According to r2SCAN+rVV10, ordered GeTe0.875Se0.125 (space group R3m) has a magnetization M of 0.00 μ_B/atom.

At the r2SCAN+rVV10 level, Ti2Ni2In (space group P42/mnm) shows a magnetization M of 0.00 μ_B/atom.

At the r2SCAN level, MoMnAs2 (space group P21/m) shows a magnetization M of 0.00 μ_B/atom.

According to r2SCAN, Ta2O3(TeO3)2 (space group P21/c) has a magnetization M of 0.00 μ_B/atom.

According to r2SCAN, BaCrN2 (space group I-42d) has a magnetization M of 0.50 μ_B/atom.

At the HSE06 level, ordered Mg0.75Cd0.25Te (space group P-4m2) shows a magnetization M of 0.00 μ_B/atom.

According to r2SCAN+rVV10, ZrSe5 (space group Cmcm) has a magnetization M of 0.00 μ_B/atom.

According to r2SCAN, Ti2ZnB2 (space group Cmmm) has a magnetization M of 0.00 μ_B/atom.

At the HSE06 level, LiNbO2 (space group P63/mmc) shows a magnetization M of 0.00 μ_B/atom.

At the PBEsol level, B20 RuGe shows a magnetization M of 0.00 μ_B/atom.

According to r2SCAN, Ca2PtSi2 (space group C2/m) has a magnetization M of 0.00 μ_B/atom.

According to r2SCAN, V5Se2S6 (space group C2/m) has a magnetization M of 0.69 μ_B/atom.

At the r2SCAN+rVV10 level, Sr2(O2)F2 (space group C2/m) shows a magnetization M of 0.00 μ_B/atom.

At the r2SCAN+rVV10 level, KNa2ScI6 (space group R3) shows a magnetization M of 0.00 μ_B/atom.

According to r2SCAN+rVV10, orthorhombic Ca3AsN has a magnetization M of 0.00 μ_B/atom.

According to r2SCAN+rVV10, ordered Mg0.5Hg0.5S (space group Pmn21) has a magnetization M of 0.00 μ_B/atom.

According to r2SCAN, YCo2Ga3 (space group P6/mmm) has a magnetization M of 0.00 μ_B/atom.

According to r2SCAN+rVV10, KAg4F5 (space group I4/m) has a magnetization M of 0.00 μ_B/atom.

At the r2SCAN level, sulvanite Cu3VS4 (space group P-43m) shows a magnetization M of 0.00 μ_B/atom.

At the r2SCAN level, Nb3N2 (space group R-3c) shows a magnetization M of 0.00 μ_B/atom.

According to r2SCAN+rVV10, Sc5SbSe4 (space group R-3m) has a magnetization M of 0.00 μ_B/atom.

According to r2SCAN, Ag2O3 (space group Fdd2) has a magnetization M of 0.00 μ_B/atom.

At the rev-vdW-DF2 level, Sc2ZrTe4 (space group C2/m) shows a magnetization M of 0.00 μ_B/atom.

At the r2SCAN+U level, pyrochlore Lu2V2O7 (space group Fd-3m) shows a magnetization M of 0.18 μ_B/atom. Experiment gives it a saturation moment per atom of 0.169 μB (pyrochlore, 4.2 K).